DFT results

Calculations on Cr₂WF₈ in #2 with r2SCAN+U yield a rms displacement at 298 K (Cr, a) of 0.078 Å, a rms displacement at 298 K (Cr, b) of 0.117 Å, a rms displacement at 298 K (Cr, c) of 0.099 Å, a rms displacement at 298 K (W, a) of 0.089 Å, a rms displacement at 298 K (W, b) of 0.098 Å and a rms displacement at 298 K (W, c) of 0.088 Å.
Calculations on CaIr2Zn5 in Immm with DFT-r2SCAN yield a field gradient Vzz (Ir) of 5.87 ×10²¹ V/m² and a field gradient's asymmetry (Ir) of 0.39.
With r2SCAN+rVV10, we obtain for RbHg₂PaBr₆ in #14 a field gradient Vzz (Hg) of -2.45 ×10²¹ V/m² and a field gradient's asymmetry (Hg) of 0.70.
Calculations on ScIr₄Zn₈ in #139 with DFT-r2SCAN yield a field gradient Vzz (Ir) of -27.4 ×10²¹ V/m² and a field gradient's asymmetry (Ir) of 0.06.